Q: What does r2SCAN meta-GGA give for monoclinic CaMoN3 (space group C2/m, monoclinic)?
A: The m*_DOS,e is 5.75 m_0, the DOS effective mass md* for holes is 11.71 m_0, the minimum CB to CB+1 separation ΔE_min around the CBM is 0.63 eV, the minimum directional electron effective mass is 2.06 m_0, the largest principal value of the conduction-band effective mass tensor is 6.78 m_0 and the splitting between the spin-up and spin-down conduction band minima is 0.00 eV.